orthorhombic MgScNi (Cmcm) | r²SCAN+rVV10 | energy of formation: -0.31 eV per atom